Formula; Space group; System; Functional; Remark; Substitution energy E_sub [eV]
Y3Au7Ga4; P-1; Hg substituting for Ga (5-fold site), 1 in 8; HSE06 hybrid DFT; -; 0.92
Ag2Ga2STe3; C2; Sb substituting for Te (site 1 of 2), 1 in 12; r2SCAN+D4; doubtful: it includes the strain energy of another functional's geometry; 1.13
TaMoN; P4/nmm; antimony-on-tantalum substitution (Sb_{Ta}), 1 in 8; DFT (PBEsol); -; 4.87
Ti4SnSiN2; P-6m2; arsenic-on-nitrogen substitution (As_{N}), 1 in 8; DFT (PBEsol); -; 4.48
mercury sulfide (HgS); Pmn21; cadmium-on-mercury substitution (Cd_{Hg}) (4-fold site), 1 in 12; HSE06+D3(BJ); doubtful: it includes the strain energy of another functional's geometry; -0.95
D022 vanadium trialuminide; -; palladium-on-aluminum substitution (Pd_{Al}) (site 1 of 2), 1 in 27; rSCAN; doubtful: it includes the strain energy of another functional's geometry; 0.40
SrLaIr; P3m1; yttrium-on-lanthanum substitution (Y_{La}), 1 in 9; mBEEF; doubtful: it includes the strain energy of another functional's geometry; 0.40
In5As3S3; Pm; zinc-on-indium substitution (Zn_{In}) (next to 4 As), 1 in 15; DFT (PBEsol); -; 0.49
trirutile zinc tantalate; -; molybdenum-on-zinc substitution (Mo_{Zn}), 1 in 4; r2SCAN meta-GGA; -; 1.41
Zr3CuAl3Ge2; P-62m; gallium-on-germanium substitution (Ga_{Ge}), 1 in 6; vdW-DF3-opt2; doubtful: it includes the strain energy of another functional's geometry; 0.18
Mo3Al8; C2/m; zinc-on-aluminum substitution (Zn_{Al}) (site 4 of 4), 1 in 24; r2SCAN+SOC; doubtful: it includes the strain energy of another functional's geometry; 0.66
Ba2Ti13O22; Cmce; carbon-on-oxygen substitution (C_{O}) (site 5 of 7), 1 in 44; DFT (PBEsol); -; 5.16
ScV4Al8; I4/mmm; gallium-on-aluminum substitution (Ga_{Al}) (10-fold site), 1 in 16; rev-vdW-DF2; doubtful: it includes the strain energy of another functional's geometry; -0.03
TiCoSi; P31m; rhenium-on-silicon substitution (Re_{Si}) (next to 6 Co and 3 Ti), 1 in 9; DFT-LDA; doubtful: it includes the strain energy of another functional's geometry; 2.95
Ba2LaRuO6; R-3; nitrogen-on-oxygen substitution (N_{O}), 1 in 18; optB88-vdW; "not the ground state; doubtful: it includes the strain energy of another functional's geometry"; 3.60
SC16 gallium arsenide; -; phosphorus-on-gallium substitution (P_{Ga}), 1 in 16; DFT (PBEsol); -; 1.23